Calculated properties

compound, case, theory, remark, transition level above valence band of amorphous ZrO2 (+1/0) [eV]
O_i near the a-ZrO₂/a-Al₂O₃ interface, "5.3 Å into the amorphous ZrO2 from interface 1, bonded to 3 Zr at charge +2, bonded to 3 Zr at charge -2", r²SCAN, one site in one model; one charge is only metastable; the glass itself may hold the carrier; its depth differs with its charge; the same calculation in HSE06 missed its lab check, -0.14